Simulation summary

According to ωB97M-V//ωB97X-D3(BJ), the reaction SiF2(NH3)(g) + e⁻ → SiF2⁻(g) + NH3(g) (remark: not checked against measurements) has a 0 K thermochemical limit for the reaction of 0.42 eV.

According to optB88-vdW//rev-vdW-DF2, the elementary step AlBrI3* + * → AlBrI2* + I* on Al3Ta(110) with Al termination (remark: the same calculation in rev-vdW-DF2 missed its lab check; a bond is so stretched that an adsorbate may be little more than its pieces; an earlier saddle may be higher) has an activation energy from the adsorbed reactant of 0.05 eV.

According to r²SCAN+rVV10, single rhenium adatom on suspended monolayer PtS2 (1T polytype) without defects (remark: this method missed its lab check; may not be converged) has a formation energy at the most stable site, referenced to bulk Re of 3.02 eV and a relative energy of the pass-through transition state (zero: Re atom in its bulk) of 4.76 eV.

According to scalar-relativistic LDA, a single gas-phase pair of neutral Ni and Pd atoms (lowest electronic state found, relative to the separated-atom limit) (remark: not checked against measurements) has a V(r = 1.3 Å) of 26.71 eV, a V(r = 1.4 Å) of 15.15 eV, a V(r = 1.5 Å) of 7.919 eV, a V(r = 1.6 Å) of 3.258 eV, a V(r = 1.8 Å) of -1.312 eV and a V(r = 2 Å) of -2.773 eV.